Calculated properties

formula & symmetry & case & theory & electronic DOS in a window of about ±0.4 eV centered on the Fermi energy [states/eV per atom] \\
\hline
Hf$_{10}$MoGe$_5$ & Amm2, No. 38 & distant dopant pair & PBEsol & 0.680 \\